DFT results

bare W(110) versus amorphous InGaZnO4 with 6.9 OH per nm², initial uptake of tetrakis(dimethylamido)hafnium with no inhibitor, precursor at 10 Pa; transition-state theory on r2SCAN+rVV10 (no better than guessing on published processes) (remark: this method missed its lab check on sticking probabilities; first steps on ideal surfaces, not a film's selectivity; one patch of a glass that a learned potential made; the slab has a lower form; this approach missed its lab check on selectivity; uptake on InGaZnO4 may be too high; uptake on W(110) may be too high); decadic logarithm of the uptake rate ratio r(W(110))/r(InGaZnO4) at 150 °C 0.0; decadic logarithm of the uptake rate ratio r(W(110))/r(InGaZnO4) at 250 °C 0.0; decadic logarithm of the uptake rate ratio r(W(110))/r(InGaZnO4) at 350 °C 0.0